DFT results

the orthorhombic Mg<sub>2</sub>MnSe<sub>3</sub> (100) surface in Imm2 (6.3-Å-thick slab) was studied in HSE12 (remark: not the ground state), where its ionization potential (IP) equals 6.34 eV.
Within PBEsol+DMFT, the triclinic RuAgO<sub>4</sub> (010) surface in P-1 (4.8-Å-thick slab) is found to have a long-time d-shell moment in the paramagnet (maximum over sites) of 0.198 Bohr magnetons and an instantaneous d-shell moment (maximum over sites) of 1.641 Bohr magnetons.